{"formula": "CaTiO3 with the perovskite structure", "case": "epitaxial (001) film, +1% misfit strain, single-domain P21 phase, pseudocubic frame with a ≤ b, at 0 K and constant strain", "xc": "LDA", "remark": "the same calculation in r2SCAN+rVV10 missed its lab check; a very soft mode makes the permittivity uncertain normal to the film; functionals disagree on how polar it is; the cell is polar, so this may be a frozen ferroelectric's response; its symmetry isn't settled; r2SCAN+rVV10 overestimates undoped CaTiO3's permittivity", "lower bound on the mean static permittivity": 1200, "lower bound on the static permittivity normal to the film": 130, "static dielectric tensor component εaa": 1770, "lower bound on the static permittivity along b": 2500, "lower bound on the static permittivity along c": 130}
{"formula": "SrTiO3 (perovskite, 8 f.u.) with Mg-for-Ti substitution (×1) and O vacancy (×1)", "case": "most favorable arrangement found, cell and ions relaxed, space group P1, pseudo-cubic axes with a ≤ b ≤ c, monodomain fixed-strain response at 0 K", "xc": "r²SCAN+rVV10 with PBEsol's Born charges and ε∞", "remark": "this method missed its lab check; a very soft mode makes the permittivity uncertain along one axis; functionals disagree over twofold along one direction; the cell is polar, so this may be a frozen ferroelectric's response; its symmetry isn't settled; omits the quantum motion that keeps real SrTiO3 non-polar", "lower bound on the mean static permittivity": 240, "static dielectric tensor component εaa": 192, "total (electronic + ionic) dielectric constant along b": 225, "lower bound on the static permittivity along c": 340}
{"formula": "perovskite SrTiO3", "case": "(001) film at -0.5% biaxial strain, space group Cm, pseudocubic axes a ≤ b, single domain at 0 K and fixed strain", "xc": "PBEsol", "remark": "the same calculation in r2SCAN+rVV10 missed its lab check; functionals disagree over twofold along one direction; functionals disagree on whether it's polar; the cell is polar, so this may be a frozen ferroelectric's response; its symmetry isn't settled; omits the quantum motion that keeps real SrTiO3 non-polar", "lower bound on the mean static permittivity": 1300, "out-of-plane static dielectric constant": 169, "static dielectric tensor component εaa": 620, "lower bound on the static permittivity along b": 3200, "static permittivity parallel to the c axis": 169}